DFT results

At the DFT (r2SCAN) level, Ti5Mn3Ge4 (C2/m) (remark: doubtful: the cell and its end members may not have kept one structure) shows an energy of mixing from Mn2Ge and Ti2Ge in the I4/mmm structure of -95.60 meV/atom.